Simulation summary

At the PBE+D3 level, the (11-20) surface plane of Ba2Ag2PBi [P-6m2] (9.4-Å-thick slab) shows an ionization potential of 3.5 eV.